Calculations on an ordered monolayer of the phosphonic acid C11H23O3P (R-PO(OH)2 → RPO3H* + H*, R = undec-10-enyl, H* on a surface anion) on unmodified GaN (101̄0) surface with rev-vdW-DF2 (remark: this kind of calculation missed its lab check; at one density or more, protons moved, so the layer isn't quite the equation's product) yield a packing density with the lowest energy per molecule (out of 2.43, 3.04 and 4.06) of 3.04 molecules/nm².
Calculations on an ordered monolayer of the aminosilane C8H21NSi (O-H* + R-SiMe2(NMe2) → O-SiMe2R* + HNMe2, R = butyl) on hydroxylated rutile SnO2(110), with 4.7 terminal OH and 4.7 bridging OH per nm² with rev-vdW-DF2 (remark: this kind of calculation missed its lab check; sensitive to the slab's thickness) yield a packing density with the lowest energy per molecule (out of 2.33 and 3.11) of 2.33 molecules/nm².
With rev-vdW-DF2, we obtain for an ordered monolayer of the sulfonic acid C18H38O3S (R-SO3H → RSO3* + H*, R = octadecyl, H* on a surface anion) on bare tetragonal SrTiO3(001), SrO-ended (remark: this kind of calculation missed its lab check) a packing density with the lowest energy per molecule (out of 2.2, 3.3 and 4.95) of 2.20 molecules/nm².
With r2SCAN+rVV10 on rev-vdW-DF2 geometries, we obtain for an ordered monolayer of the thiol C11H25NS (R-SH → RS* + ½ H2, R = 11-aminoundecyl) on unmodified TiN (100) surface (remark: this kind of calculation missed its lab check) a packing density with the lowest energy per molecule (out of 3.2, 3.74 and 4.48) of 3.20 molecules/nm².
With rev-vdW-DF2, we obtain for an ordered monolayer of the carboxylic acid C19H38O2 (R-COOH → RCOO* + H*, R = octadecyl, H* on a surface anion) on bare rutile TiO2(110) (remark: this kind of calculation missed its lab check; sensitive to the slab's thickness; at one density or more, not every molecule is bonded to the surface; at one density or more, protons moved, so the layer isn't quite the equation's product) a packing density with the lowest energy per molecule (out of 2.61, 3.49 and 5.23) of 2.61 molecules/nm².
Calculations on an ordered monolayer of the amine C6H7N (R-NH2 → RNH2*, R = phenyl) on bare Al(111) with r2SCAN+rVV10 on rev-vdW-DF2 geometries (remark: this kind of calculation missed its lab check; at one density or more, not every molecule is bonded to the surface) yield a packing density with the lowest energy per molecule (out of 3.63, 4.15 and 4.84) of 4.15 molecules/nm².
Calculations on an ordered monolayer of the phosphonic acid C10H6F17O3P (R-PO(OH)2 → RPO3H* + H*, R = 1H,1H,2H,2H-perfluorodecyl, H* on a surface anion) on bare rutile GeO2(110) with optB88-vdW on rev-vdW-DF2 geometries (remark: this kind of calculation missed its lab check; sensitive to the slab's thickness; at one density or more, a proton has passed between the heads, so the equation gives their average form; at one density or more, protons moved, so the layer isn't quite the equation's product) yield a packing density with the lowest energy per molecule (out of 2.24, 2.8 and 3.74) of 2.80 molecules/nm².
With rev-vdW-DF2, we obtain for an ordered monolayer of the thiol C12H26S (R-SH → RS* + H*, R = dodecyl, H* on a surface anion) on bare α-Al2O3(1-102) (remark: this kind of calculation missed its lab check) a packing density with the lowest energy per molecule (out of 2.74 and 4.11) of 4.11 molecules/nm².
Calculations on an ordered monolayer of the carboxylic acid C11H5F17O2 (R-COOH → RCOO* + H*, R = 1H,1H,2H,2H-perfluorodecyl, H* on a surface anion) on bare MgO(100) with rev-vdW-DF2 (remark: this kind of calculation missed its lab check) yield a packing density with the lowest energy per molecule (out of 2.84, 3.25 and 3.79) of 3.25 molecules/nm².
Calculations on an ordered monolayer of the silanetriol C6H8O3Si (O-H* + R-Si(OH)3 → O-Si(OH)2R* + H2O, R = phenyl) on hydroxylated monoclinic ZrO₂(1̄11) with 4.5 bridging OH per nm² with r2SCAN+rVV10 on rev-vdW-DF2 geometries (remark: this kind of calculation missed its lab check; the silanes aren't cross-linked; at one density or more, includes a rearrangement of the surface; at one density or more, protons moved, so the layer isn't quite the equation's product) yield a packing density with the lowest energy per molecule (out of 2.25 and 4.51) of 2.25 molecules/nm².
Calculations on an ordered monolayer of the sulfonic acid C4H10O3S (R-SO3H → RSO3* + ½ H2, R = butyl) on bare Cu(100) with optB88-vdW on rev-vdW-DF2 geometries (remark: this kind of calculation missed its lab check) yield a packing density with the lowest energy per molecule (out of 3.94, 4.51 and 5.26) of 4.51 molecules/nm².
With r2SCAN+rVV10 on rev-vdW-DF2 geometries, we obtain for an ordered monolayer of the thiol C6H6S (R-SH → RS* + ½ H2, R = phenyl) on bare θ-TaN(0001), ending in Ta (remark: this kind of calculation missed its lab check; at one density or more, a ring has leant over, and binds through its carbons) a packing density with the lowest energy per molecule (out of 3.36, 3.84 and 4.48) of 3.36 molecules/nm².
Calculations on an ordered monolayer of the thiol C6H6S (R-SH → RS* + ½ H2, R = phenyl) on (0001) face of bare ruthenium with BEEF-vdW on rev-vdW-DF2 geometries (remark: this kind of calculation missed its lab check; at one density or more, a ring has leant over, and binds through its carbons) yield a packing density with the lowest energy per molecule (out of 3.17, 3.97 and 4.54) of 4.54 molecules/nm².
With r2SCAN+rVV10 on rev-vdW-DF2 geometries, we obtain for an ordered monolayer of the phosphonic acid C6H7O3P (R-PO(OH)2 → RPO3H* + ½ H2, R = phenyl) on bare WC(0001), ending in W (remark: this kind of calculation missed its lab check) a packing density with the lowest energy per molecule (out of 3.42, 3.9 and 4.55) of 4.55 molecules/nm².
Calculations on an ordered monolayer of the phosphonic acid C6H7O3P (R-PO(OH)2 → RPO3H* + ½ H2, R = phenyl) on (111) face of bare iridium with rev-vdW-DF2 (remark: this kind of calculation missed its lab check) yield a packing density with the lowest energy per molecule (out of 3.93, 4.49 and 5.24) of 3.93 molecules/nm².
Calculations on an ordered monolayer of the alkyne C14H26 (Ge-H* + R-C≡CH → Ge-CH=CHR*, R = dodecyl) on Ge(111), with one H on each top Ge atom with BEEF-vdW on rev-vdW-DF2 geometries (remark: this kind of calculation missed its lab check) yield a packing density with the lowest energy per molecule (out of 3.61 and 4.81) of 4.81 molecules/nm².